DFT results

With DFT (PBEsol), we obtain for the (100) surface plane of orthorhombic ordered Nb0.5Ta0.5 [Cmmm, #65] (slab thickness = 9.8 Å) a work function of 3.73 eV.
Calculations on the (010) surface plane of orthorhombic titanium silicide (TiSi) [Cmmm, #65] (slab thickness = 12.3 Å) with DFT (r2SCAN) yield a work function of 3.57 eV.
With DFT (r2SCAN), we obtain for the (100) surface of GdPd2P2 [I4/mmm] (4.1 Å film) a work function of 3.98 eV.
Calculations on the (001) surface of Pt2Ni3 [C2/m] (4.2 Å film) with vdW-DF-cx yield a work function of 4.62 eV.
Calculations on a neutral Sn monovacancy (V_Sn) in a sheet of tin oxide (SnO) (36 atoms per supercell) with DFT (r2SCAN) yield a work function of 5.48 eV.
With DFT (PBEsol), we obtain for the (010) surface plane of MnP-type PdGe (slab thickness = 7.1 Å) a work function of 4.58 eV.
Calculations on a (001) film of Au-Ga compound AuGa (film thickness ~13 Å) with PW91 yield a work function of 4.32 eV.
Calculations on the (001) surface plane of rock-salt MnO (slab thickness = 8.7 Å) with DFT (PBEsol) (remark: not the ground state) yield a work function of 3.15 eV.
With PBE+D3(BJ), we obtain for the (110) surface plane of face-centered cubic Cs (slab thickness = 10.7 Å) a work function of 1.95 eV. When Cs (bcc, Im-3m) is measured, the work function is 2.18 eV (single crystal, (110) face).
Calculations on the (110) surface of antifluorite Mg2Sn [Fm-3m] (7.1 Å film) with DFT (PBEsol) yield a work function of 4.17 eV.
With rev-vdW-DF2, we obtain for a sheet of monoclinic Ni2P2As3F3 [Cm, #8] (1 layer thick) (remark: doubtful) a work function of 4.84 eV.
With PBE+D3(BJ), we obtain for a sheet of monoclinic hafnium vanadium selenide (HfVSe4) [C2/m, #12] (2-layer slab) a work function of 5.36 eV.